Computed values

| formula | method | remark | valence band offset [eV] | conduction-band offset ΔE_c [eV] |
|---|---|---|---|---|
| AlInAs2 on GaInAs2 at +0.5% strain, cation first | HSE06 with PBE spin-orbit shift and PBE potential alignment | positive if it keeps its carrier in the second material | 0.215 | 0.596 |
| MgZn2CdSe4 on Ga3InAs4 (ε = +0.4%) with cation-first stacking | Our DFT code (r2SCAN) | positive if it keeps its carrier in the second material | 1.34 | 0.0352 |
| InP on GaInAs2 (ε = +2%) with cation-first stacking | Our DFT code (PBE) | positive if it keeps its carrier in the second material | 0.374 | 0.463 |
| AlSb on GaSb (ε = +1.45%) with cation-first stacking | Our DFT code (r2SCAN) | positive if it keeps its carrier in the second material | 0.391 | 0.734 |
| In4PAs3 on AlGa3Sb4 at −1% strain, cation first | HSE06 with PBE spin-orbit shift and PBE potential alignment | positive if it keeps its carrier in the second material | 0.590 | -0.899 |
| Ga3InP3As on Ga3InAs4 (ε = −1.2%) with cation-first stacking | HSE06 with PBE spin-orbit shift and PBE potential alignment | positive if it keeps its carrier in the second material | 0.278 | 0.370 |
| AlSb/Ge5Sn3 heterostructure with an anion-first interface and −1.2% strain in Ge5Sn3 | Our DFT code (PBE) | positive if it keeps its carrier in the second material | 0.232 | 1.48 |
| In2PAs/AlSb heterostructure with an anion-first interface and −1% strain in AlSb | Our DFT code (r2SCAN) | positive if it keeps its carrier in the second material | 0.329 | -1.18 |
| AlAs on GaAs (ε = −2.5%) with cation-first stacking | VASP (PBE) | positive if it keeps its carrier in the second material | 0.499 | 0.127 |
| InAs on Ga2AsSb at +0.5% strain, cation first | HSE06 with PBE spin-orbit shift and PBE potential alignment | positive if it keeps its carrier in the second material | 0.289 | -0.383 |
| GaIn3As2Sb2 on InAs (ε = +0.8%) with cation-first stacking | VASP (LAK) | positive if it keeps its carrier in the second material | -0.401 | 0.0918 |
| MgZn2CdSe4 on InAs (ε = −0.5%) with cation-first stacking | VASP (PBE) | positive if it keeps its carrier in the second material | 1.10 | 0.366 |
| GaIn3As4 on Ga3InAs2Sb2 (ε = +0.8%) with cation-first stacking | VASP (PBE) | positive if it keeps its carrier in the second material | 0.354 | -0.141 |
| Al3InAsSb3 on AlGa3Sb4 at +0% strain, cation first | HSE06 with PBE spin-orbit shift and PBE potential alignment | positive if it keeps its carrier in the second material | 0.293 | -0.172 |
| Al2In2AsSb3 on Ga3InSb4 at −2.2% strain, cation first | VASP (LAK) | positive if it keeps its carrier in the second material | 0.368 | 0.0768 |
| MgZn3Se3Te on Ga2In2PAs3 (ε = +0.45%) with cation-first stacking | HSE06 with PBE spin-orbit shift and PBE potential alignment | positive if it keeps its carrier in the second material | 1.18 | 0.108 |